Computed values

SCAN run on rhombohedral titanium(III) fluoride finished: Ti spin moment = 0.72 μ_B
r²SCAN run on tetragonal Na2Ti2Sb2O (I4/mmm) finished: Ti spin moment = 0.54 μ_B
BLYP run on Ti5Ge3 (P63/mcm) finished: Ti spin moment = 0.00 μ_B
r²SCAN+D4 run on half-Heusler TiCoSn finished: Ti spin moment = 0.00 μ_B, Co spin moment = 0.98 μ_B
r²SCANh run on C14 TiCr2 finished: Ti spin moment = 0.20 μ_B, Cr spin moment = 1.38 μ_B
BLYP run on Magnéli phase tetratitanium heptoxide finished: Ti spin moment = 0.31 μ_B
revPBE+D3 run on CdI2-type titanium dichloride (P-3m1) finished: Ti spin moment = 1.04 μ_B